Simulation summary

DD-PBE0 on HSE06 geometries predicts that a substitutional Cr impurity at the Si site (Cr$_\text{Si}$) in quartz (silica) [P3$_{2}$21] (charge -1, spin 3/2, about C2 symmetry, nucleus: O with 1 Si at 1.57 Å and 1 Cr at 1.85 Å, 1.85 Å from the atom with the most spin, mean of 2 alike) has an isotropic part of the ¹⁷O hyperfine tensor of -8.55 MHz, an axial component of the ¹⁷O hyperfine tensor, (A∥ − A$_{iso}$)/2 of -2.01 MHz, a ¹⁷O quadrupole coupling constant of -3.06 MHz and a site spin magnetisation (Voronoi-cell integration) of 0.051 electrons.
r²SCAN+rVV10 predicts that the etch step *Zr + *OH + HF(g) → *Zr-F + H2O(g) (HF turning OH into H2O) on hydroxylated monoclinic ZrO2(-111), with 2.3 terminal OH, 2.3 bridging OH and 2.3 H2O per nm² (1.33 nm² slab model) (remark: not checked against measurements; a better way to the gas may need less) has a desorption energy of the gas-phase product of 1.20 eV.
LAK on r²SCAN geometries gives an O atom (bonded to 1 In, 2 Ga and 1 Zn at 1.91 to 2.23 Å) in amorphous InGaZnO4 (cooled at 270 K/ps) (defect-free, quenched sample 7) (remark: such values missed their lab check; a learned potential made the glass) a ¹⁷O quadrupole coupling C_Q (eQV_zz/h) of -1.93 MHz.
DD-r²SCAN predicts that a substitutional Mn impurity at the Hf site (Mn$_\text{Hf}$) in baddeleyite-type hafnia (overall spin moment 4 μB when the defect charge is -1, 5 μB when it is -2) (remark: such values missed their lab check) has a vertical photoluminescence energy for electron capture at charge -1 of 1.79 eV and a vertical photoionisation energy for electron release from charge state -2 of 4.86 eV.